First-principles data

DFT-HSE06 gives the monoclinic HfCu$_2$SSe$_2$ (001) surface in C2/m, #12 (6.6-Å-thick slab) an average distance from each atom to its closest neighbor of 2.411 Å, a vertical distance between the film's topmost and bottommost nuclei of 5.418 Å and a shortest interatomic contact of 2.369 Å.

HISS gives tetragonal In$_3$Ti$_2$ in P4/m, #83 a DOS within ~0.4 eV of E$_F$ of 0.389 states/eV per atom.

DFT-PBEsol gives Bi on the Ge site in cubic Fe$_{13}$Ge$_3$ in Pm$\bar{3}$m, #221 (1 of 6 replaced) a DOS within ~0.4 eV of E$_F$ of 0.936 states/eV per atom, a spin polarization ratio near the Fermi energy of -7.68 % and a largest on-site spin moment of 2.529 μB.

MACE-MPA-0 (machine-learned potential) predicts that monoclinic Ni$_5$Co$_2$Fe$_3$ in P2/m, #10 has a θ$_D$ from elastic constants of 505.2 K.

DFT-r2SCAN predicts that Mg on a lattice site in rhombohedral antimony in R$\bar{3}$m, #166 (1 of 32 replaced) has a substitution energy of -0.15 eV.

DFT-HSE06 predicts that tetragonal GaNiFe$_2$ in P4/mmm, #123 has a DOS within ~0.4 eV of E$_F$ of 0.340 states/eV per atom, a spin polarization ratio near the Fermi energy of -25.85 % and a largest on-site spin moment of 3.171 μB.

HSE06+D3 predicts that monoclinic Ti$_2$ZrHfS$_8$ in C2/m, #12 has a calculated band gap of 1.13 eV.

DFT-PBEsol gives Sb substituting for Ir in Y2Ir2O7 in Fd-3m (1 in 8) (remark: doubtful: two programs disagree under PBEsol) a substitution energy of -1.96 eV.

DFT-PBEsol predicts that the (11-20) surface of InGaP2 in P3m1 (6.0 Å film) has a calculated band gap of 1.04 eV. In the lab, InGaP2 (phase not stated) shows a band gap of 1.83 eV (p-type layer in tandem cell).

DFT-PBEsol gives a neutral Sc monovacancy (next to 3 Ag, 1 Cu, 4 Pt and 6 Sc) in rhombohedral CuAgPt$_2$Sc$_4$ in R$\bar{3}$m, #166 (32-atom cell, μ$_i$ = μ$_i$(pure element)) a defect formation enthalpy ΔH$_f$ of 2.28 eV.

DFT-r2SCAN gives Re on the Ge site in orthorhombic CdAg$_2$GeS$_4$ in Pmn2$_1$, #31 (1 of 4 replaced) a net μ$_{spin}$ per cell of 1 μB and a largest on-site spin moment of 0.504 μB.

DFT-HSE06 gives a (100) film of CsHSe (slab thickness of about 10 Å, indexed in the ordered cell, Cs atoms nearest the surface replaced with Rb) an ionization potential of 4.85 eV.

DFT-r2SCAN predicts that the (010) surface of Ta11W in Cmmm (6.9 Å film) has a calculated band gap of 0.00 eV.

mTASK gives ilmenite-type zinc metagermanate a calculated maximum bandgap in the neighbourhood of the Fermi energy of 4.229 eV and a calculated ε(lowest unoccupied) − ε(highest occupied) of 4.229 eV.

DFT-r2SCAN gives the orthorhombic Sn$_2$Al$_2$La$_3$ (100) surface in Immm, #71 (8.8-Å-thick slab) a γ$_{surf}$ of 1.01 J/m².

PET-MAD-S 1.6 (machine-learned potential) gives tetragonal CsBr$_2$ in I4/mmm, #139 a formation enthalpy of -1.54 eV/atom.